DFT results

Pb substituting for Sc in ScIn2AlO6 (space group R3) (1 in 4) was studied in GGA-PBEsol, where its substitutional energy equals 7.5 eV.
Mg2Zn3CdO6 (space group Cm) was studied in GGA-PBEsol, where its mean atomic volume equals 13 A^3/atom.